Te vacancy in Cd3ZnTe4 (space group P-43m) (in the growth that favours it most) was studied in r2SCAN+rVV10 with HSE06 band edges, where its formation energy with Fermi level in mid gap equals 1.56 eV.
Zr_{Sr} in NASICON-type SrZr4(PO4)6 (in the growth that favours it most) was studied in r2SCAN with HSE06 band edges, where its formation energy with Fermi level in mid gap equals 2.47 eV.
Within r2SCAN with HSE06 band edges, Mg_{Cu} in copper scandium hafnium selenide (CuScHfSe4) (space group Imma, no. 74) (in the growth that favours it most) (remark: further charges may be stable) is found to have a formation energy with Fermi level in mid gap of 0.25 eV.
Within r2SCAN with HSE06 band edges, interstitial S in Zn4SeS3 (space group P-43m) (in the growth that favours it most) is found to have a formation energy with Fermi level in mid gap of 2.26 eV.